| Crystal | System | Theory | Mixing energy relative to isostructural SnGeSe4 and SnGeS4 sheets [meV per atom] |
|---|---|---|---|
| Sn2Ge2SeS7 | atomically thin sheet | PBEsol | 0.830 |